Calculated properties

| formula | symmetry | functional | remark | electron effective mass [m₀] |
|---|---|---|---|---|
| monoclinic In2N5Sc2Y | #8 | r2SCAN+D3(BJ) | - | 0.48 |
| CsAgTe | P63/mmc | WC | - | 0.07 |
| Na4AgI5 | Immm | mTASK | - | 0.94 |
| trigonal HgMg2Se6Zn3 | #156 | DFT-HSE06 | - | 0.13 |
| trigonal H6LiNa2Rh | #164 | AM05 | - | 0.57 |
| rhombohedral Cl6CsRb2Tl | #146 | DFT-PBEsol | - | 1.01 |
| tetragonal AsGa4P2Sb | #82 | DFT-r2SCAN | - | 0.10 |
| Cs2NaScH6 | Fm-3m | DFT-HSE06 | - | 0.74 |
| trigonal BrPTe | #156 | rev-vdW-DF2 | - | 0.24 |
| trigonal HgS4Se2Zn5 | #156 | DFT-r2SCAN | - | 0.16 |
| monoclinic Pb3SnTe4 | #12 | HISS | doubtful | 0.14 |
| cubic AlPtTa | #216 | DFT-PBEsol | - | 0.14 |
| cubic GeLiNiSc | #216 | DFT-HSE06 | - | 0.59 |
| monoclinic Ge2O8SiSn | #12 | DFT-r2SCAN | - | 0.28 |
| monoclinic Cu2MgS3SiTe | #8 | r2SCAN+rVV10 | - | 0.32 |
| CaLa2ZrO6 | R-3 | SG4 | doubtful | 2.59 |